Task: estimate the r2SCAN+SOC result for InPd6Te [P4/mmm, tetragonal] (+2% uniaxial strain along [110]).
Answer: DOS near EF (about ±0.2 eV) 0.450 states/eV per atom, energy difference ΔE with respect to the unstrained lattice 2.291 meV atom⁻¹ and uniaxial normal stress (compression negative) 2.144 GPa

Q: What does HISS give for Ta2Se3 [P21/m] (-0.75% biaxial strain in the (100) plane)?
A: The DOS near EF (about ±0.2 eV) is 0.253 states/eV per atom, the energy difference ΔE with respect to the unstrained lattice is 1.475 meV atom⁻¹ and the average in-plane stress (σxx + σyy)/2 (tensile > 0) is -1.464 GPa.

Q: What does rev-vdW-DF2 give for Bi2S2Se [R-3m, rhombohedral]?
A: The C13 is 20.61 GPa, the C33 is 36.59 GPa, the C44 is 21.41 GPa and the VRH Poisson's ratio is 0.246.

Q: What does PET-OMat-S (machine-learned potential) give for V5IrSi2 [P-4m2, tetragonal] (remark: without LO-TO splitting)?
A: The top zone-centre optical mode is 382 cm-1.

Q: What does PET-OMat-S (machine-learned potential) give for YUBi2 [P4/mmm, tetragonal]?
A: The C44 is 11.68 GPa and the VRH Poisson's ratio is 0.310.

Q: What does rVV10 give for C12H16Cl4N2O6Pt [P-1, triclinic]?
A: The electron band mass is 2.26 m_e.

Q: What does HSE06+D3(BJ) give for ordered SnS1.25Te0.75 [P3m1, trigonal]?
A: The calculated band gap is 0.00 eV.

Task: estimate the rVV10+SOC result for Bi3S4 [R-3m, rhombohedral].
Answer: DOS near EF (about ±0.2 eV) 0.374 states/eV per atom

Q: What does PET-OMat-S (machine-learned potential) give for CdWSe4 [P2/c, monoclinic] (remark: without LO-TO splitting)?
A: The top zone-centre optical mode is 261 cm-1.

Q: What does PET-OMAD-S+D3(BJ) (machine-learned potential) give for YInSe3 [R3m]?
A: The GH is 20.30 GPa, the isotropic Young's modulus in the Voigt–Reuss–Hill (VRH) scheme is 53.03 GPa, the C11 is 78.56 GPa, the C12 is 30.85 GPa, the C13 is 29.37 GPa and the C33 is 74.99 GPa.

Task: estimate the r2SCAN meta-GGA result for Hf2W7 [P-3m1, trigonal] (-1% biaxial strain in the (0001) plane).
Answer: out-of-plane strain ε⊥ for the (0001) orientation 1.091 %

Q: What does DFT (PBEsol) give for Zr8Co3Cu [C222, orthorhombic] (-0.5% biaxial strain in the (010) plane)?
A: The DOS near EF (about ±0.4 eV) is 1.206 states/eV per atom, the energy difference ΔE with respect to the unstrained lattice is 0.268 meV atom⁻¹ and the average in-plane stress (σxx + σyy)/2 (tensile > 0) is -0.521 GPa.

Task: estimate the PET-OMat-S (machine-learned potential) result for CoCN2 [P63/mmc, hexagonal].
Answer: compression modulus 156 GPa

Task: estimate the HSE06 hybrid DFT result for Sr3MgFe2O9 [P-3m1, trigonal] (-4.5% biaxial strain in the (0001) plane, other dimensions held).
Answer: calculated band gap 1.53 eV

In the lab, unstrained LaFeO3 (orthorhombic, Pnma) shows a density of 6.63 g/cm³.
Task: estimate the r2SCAN meta-GGA result for rhombohedral LaFeO3 (-2% uniaxial strain along [11-20]).
Answer: lattice constant a 5.608 Å, c lattice constant 13.52 Å, crystal density 6.657 g/cm3, nearest-neighbor distance averaged over all atoms 2.079 Å, shortest La nearest-neighbour distance 2.394 Å and longest La bond length in the first coordination shell 2.915 Å

Q: What does DFT (PBEsol) give for PbSiGe6 [I-4]?
A: The DOS near EF (about ±0.2 eV) is 0.034 states/eV per atom.

Task: estimate the DFT (PBEsol) result for Na3Mn2BiO6 [C2] (+2.25% biaxial strain in the (001) plane, other dimensions held).
Answer: calculated smallest direct gap 1.202 eV

Q: What does vdW-DF-C09 give for Sr4Ca4Mg3Ag [P1] (at 1 GPa) (remark: doubtful: the cells may differ in a second way, such as a distortion that only some of them made, so their differences needn't come from the stated change)?
A: The DOS near EF (about ±0.4 eV) is 0.940 states/eV per atom.

Task: estimate the SevenNet-l3i5 (machine-learned potential) result for Mn3Co4Si [P4/mmm, tetragonal] (remark: doubtful: it relaxed to a cell whose proportions differ from the given one's by over 8%; without LO-TO splitting).
Answer: top zone-centre optical mode 338 cm-1

Q: What does SOGGA give for Na2FeH4 [Fmmm, orthorhombic] (spins parallel)?
A: The DOS near EF (about ±0.4 eV) is 0.394 states/eV per atom, the spin polarisation in the vicinity of the Fermi level is -70.19 % and the largest local spin magnetic moment μ_spin is 1.089 μ_B.

Task: estimate the EAM (force field) result for ZrTaCoNi3 [Cm, monoclinic] (Cm order with 42% unlike pairs).
Answer: GH 67.54 GPa, isotropic Young's modulus in the Voigt–Reuss–Hill (VRH) scheme 177.8 GPa, highest zone-center phonon frequency of the computed cell 397.9 cm-1, energy relative to the ordered R3m structure -0.115 meV atom⁻¹, VRH Poisson's ratio 0.317 and longitudinal sound velocity vl (polycrystalline) 4.853 km s⁻¹

Q: What does r2SCAN meta-GGA give for ordered MgS0.4Se0.2Te0.4 [C2/m, monoclinic]?
A: The electron band mass is 0.29 m_e.

Q: What does MS-B86bl give for Mg5ZrTa3 [C2, monoclinic]?
A: The calculated band gap is 0.00 eV.

Task: estimate the DFT-LDA result for LiLuNiGe [F-43m, cubic] (on the lattice of LiLuNiSi).
Answer: net magnetic moment μ 0.00 μB/atom

Q: What does WC give for Fe2NiZnN [P4/mmm, tetragonal]?
A: The DOS near EF (about ±0.2 eV) is 0.667 states/eV per atom, the spin polarisation in the vicinity of the Fermi level is -22.39 % and the largest local spin magnetic moment μ_spin is 2.016 μ_B.

Q: What does DFT (PBEsol) give for In3AlN3Sb [Pm]?
A: The atomic volume is 19.1 Å^3/atom.

Q: What does v2-sregTM give for Zn2N [P42/mnm, tetragonal]?
A: The reflectance at 589 nm is 23.22 %, the index of refraction n for 589 nm light is 2.142, the extinction coefficient at 589 nm is 1.135, the index of refraction n for 193 nm light is 1.825 and the extinction coefficient at 193 nm is 1.786.

Experiment gives Be12Ta (I4/mmm) a band gap of 0 eV (metallic, no gap).
Task: estimate the WC result for Be12Ta [I4/mmm].
Answer: calculated band gap 0.00 eV

Q: What does DFT-LDA give for Hf3FeIr2 [P4/mmm, tetragonal] (+2.4% biaxial strain in the (001) plane) (remark: doubtful)?
A: The DOS near EF (about ±0.2 eV) is 0.702 states/eV per atom.

Task: estimate the DFT-LDA result for Ti2CrN3 [I4/mmm, tetragonal] (-2.25% biaxial strain in the (001) plane, other dimensions held).
Answer: net magnetic moment μ 0.27 μB/atom

Q: What does r2SCAN meta-GGA give for Mo2NiPt [Pmm2, orthorhombic] (at 4 GPa)?
A: The DOS near EF (about ±0.2 eV) is 0.755 states/eV per atom and the mean magnitude of the group velocity on the Fermi surface is 3.516 10⁵ m/s.

Task: estimate the PET-MAD-S 1.6 (machine-learned potential) result for chalcopyrite-type CuPN2 (+2.4% biaxial strain in the (001) plane).
Answer: atomic volume 9.8 Å^3/atom